Simulation summary

TcBe16Sn8Ge7As32 in No. 81 / DFT (r2SCAN) (remark: the magnetic order is undecided) / maximum atomic magnetic moment μ_max 0.69 μ_B / volume magnetization μ0M 0.01 T / energy gain of the FM state over the most stable alternative spin configuration -1 meV per magnetic atom
FeCoSi2 in No. 4 / DFT (r2SCAN) / maximum atomic magnetic moment μ_max 0.73 μ_B / volume magnetization μ0M 0.29 T / magnitude of the spin polarisation P at the Fermi energy 43 % / energy gain of the FM state over the most stable alternative spin configuration 24 meV per magnetic atom
La2RhZn in No. 38 / DFT (r2SCAN) (remark: the magnetic order is undecided) / maximum atomic magnetic moment μ_max 0.08 μ_B / volume magnetization μ0M 0.03 T / magnitude of the spin polarisation P at the Fermi energy 11 %
Mg31VO32 in Pm-3m / r2SCAN0 (remark: the magnetic order is undecided) / maximum atomic magnetic moment μ_max 2.25 μ_B / volume magnetization μ0M 0.06 T